Computed values

compound; symmetry; system; theory; remark; result
Sn2Au2Ba; P4/nmm; r2SCAN-relaxed structure; r2SCAN + Boltzmann transport with a constant mean free path; "this method missed its lab check; so anisotropic that a polycrystal's value can lie far from the mean"; "normal Hall coefficient at 295 K (low field along a, negative for n-type conduction) 4.28 ×10⁻¹⁰ m³/C; low-field ordinary Hall coeff. (295 K, B ∥ c, n-type negative) -1.65 ×10⁻¹⁰ m³/C; directionally averaged low-field Hall coefficient R_0 at T = 295 K 2.30 ×10⁻¹⁰ m³/C"
ZrLa3Sb5; P6_3/mcm; r2SCAN-relaxed structure; HSE06 + Boltzmann transport with a constant mean free path; "the same calculation in r2SCAN missed its lab check; without dispersion, so weakly bound layers or chains may lie too far apart; may not be converged; so anisotropic that a polycrystal's value can lie far from the mean"; "normal Hall coefficient at 295 K (low field along a, negative for n-type conduction) 9.93 ×10⁻¹⁰ m³/C; low-field ordinary Hall coeff. (295 K, B ∥ c, n-type negative) -2.28 ×10⁻¹⁰ m³/C; directionally averaged low-field Hall coefficient R_0 at T = 295 K 5.86 ×10⁻¹⁰ m³/C"
ZnNi4Zr; F-43m; r2SCAN-relaxed structure; PBEsol + Boltzmann transport with a constant mean free path; the same calculation in r2SCAN missed its lab check; low-field Hall coefficient R_0 at T = 295 K 3.13 ×10⁻¹⁰ m³/C
1T-TiSe2; P-3m1; r2SCAN structure; LAK + Boltzmann transport with a constant mean free path; "the same calculation in r2SCAN missed its lab check; without dispersion, so weakly bound layers or chains may lie too far apart; it has a gap, or nearly one, in some functional, so may be no metal; the lattice has imaginary phonons at 295 K in one or more functionals; the mean Hall coefficient's sign depends on the scattering that is assumed; so anisotropic that a polycrystal's value can lie far from the mean"; "normal Hall coefficient at 295 K (low field along a, negative for n-type conduction) -195 ×10⁻¹⁰ m³/C; low-field ordinary Hall coeff. (295 K, B ∥ c, n-type negative) 117 ×10⁻¹⁰ m³/C; directionally averaged low-field Hall coefficient R_0 at T = 295 K -91.1 ×10⁻¹⁰ m³/C"
D022-Ga3Ti; -; r2SCAN-relaxed structure; r2SCAN + Boltzmann transport with a constant relaxation time; "this method missed its lab check on Hall coefficients for a constant mean free path; a component's sign depends on the scattering that is assumed"; "normal Hall coefficient at 295 K (low field along a, negative for n-type conduction) -0.595 ×10⁻¹⁰ m³/C; low-field ordinary Hall coeff. (295 K, B ∥ c, n-type negative) 1.06 ×10⁻¹⁰ m³/C; directionally averaged low-field Hall coefficient R_0 at T = 295 K -0.043 ×10⁻¹⁰ m³/C"
Ca3Ni4Ga4; I-43m; r2SCAN structure; HSE06 + Boltzmann transport with a constant mean free path; the same calculation in r2SCAN missed its lab check; low-field Hall coefficient R_0 at T = 295 K -3.48 ×10⁻¹⁰ m³/C
Ni2Zn3Ge; Fd-3m; r2SCAN structure; HSE06 + Boltzmann transport with a constant mean free path; the same calculation in r2SCAN missed its lab check; low-field Hall coefficient R_0 at T = 295 K 2.15 ×10⁻¹⁰ m³/C
B2 AuLu; Pm-3m; -; RPBE + Boltzmann transport with electron-phonon scattering; the same calculation in r2SCAN missed its lab check on Hall coefficients for a constant mean free path; "low-field Hall coefficient R_0 at T = 295 K 1.06 ×10⁻¹⁰ m³/C; 295 K carrier Hall mobility (phonon scattering only) 6.5 cm² V⁻¹ s⁻¹"
K2Cu5Te5; Cmcm; r2SCAN structure, axes a < b < c; r2SCAN + Boltzmann transport with a constant mean free path; "this method missed its lab check; without dispersion, so weakly bound layers or chains may lie too far apart; a component's sign depends on the scattering that is assumed; may not be converged; so anisotropic that a polycrystal's value can lie far from the mean; numerically unsure, as it hardly conducts in one direction"; "normal Hall coefficient at 295 K (low field along a, negative for n-type conduction) -503 ×10⁻¹⁰ m³/C; ordinary Hall coefficient R_0 at 295 K in a weak field parallel to b (negative for electron-like carriers) 23.9 ×10⁻¹⁰ m³/C; low-field ordinary Hall coeff. (295 K, B ∥ c, n-type negative) 0.701 ×10⁻¹⁰ m³/C; directionally averaged low-field Hall coefficient R_0 at T = 295 K -159 ×10⁻¹⁰ m³/C"
NiLuC2; Amm2; relaxed using the r2SCAN functional, a the shortest axis and c the longest; PBEsol + Boltzmann transport with a constant mean free path; "the same calculation in r2SCAN missed its lab check; the lattice has imaginary phonons at 295 K in one or more functionals; a component's sign depends on the scattering that is assumed; so anisotropic that a polycrystal's value can lie far from the mean"; "normal Hall coefficient at 295 K (low field along a, negative for n-type conduction) 21.7 ×10⁻¹⁰ m³/C; ordinary Hall coefficient R_0 at 295 K in a weak field parallel to b (negative for electron-like carriers) -2.03 ×10⁻¹⁰ m³/C; low-field ordinary Hall coeff. (295 K, B ∥ c, n-type negative) -1.10 ×10⁻¹⁰ m³/C; directionally averaged low-field Hall coefficient R_0 at T = 295 K 6.20 ×10⁻¹⁰ m³/C"
AlNb2C MAX phase; P6_3/mmc; r2SCAN-relaxed structure; r2SCAN + Boltzmann transport with a constant mean free path; "this method missed its lab check; so anisotropic that a polycrystal's value can lie far from the mean"; "normal Hall coefficient at 295 K (low field along a, negative for n-type conduction) -3.17 ×10⁻¹⁰ m³/C; low-field ordinary Hall coeff. (295 K, B ∥ c, n-type negative) -1.30 ×10⁻¹⁰ m³/C; directionally averaged low-field Hall coefficient R_0 at T = 295 K -2.55 ×10⁻¹⁰ m³/C"
CuHf2Si4; Cmcm; crystal structure from r2SCAN, cell edges c, a, b in order of increasing length; HSE06 + Boltzmann transport with a constant relaxation time; "the same calculation in r2SCAN missed its lab check on Hall coefficients for a constant mean free path; a component's sign depends on the scattering that is assumed; so anisotropic that a polycrystal's value can lie far from the mean"; "normal Hall coefficient at 295 K (low field along a, negative for n-type conduction) 8.59 ×10⁻¹⁰ m³/C; ordinary Hall coefficient R_0 at 295 K in a weak field parallel to b (negative for electron-like carriers) -0.848 ×10⁻¹⁰ m³/C; low-field ordinary Hall coeff. (295 K, B ∥ c, n-type negative) 8.06 ×10⁻¹⁰ m³/C; directionally averaged low-field Hall coefficient R_0 at T = 295 K 5.27 ×10⁻¹⁰ m³/C"